First-principles data

compound; space group; theory; remark; enthalpy of formation [eV/atom]
trigonal Li2RuBr6; P-31m, #162; LDA; doubtful: it includes the strain energy of another functional's geometry; -1.2
RbCrI3; C2/m; HSE06; -; -1.2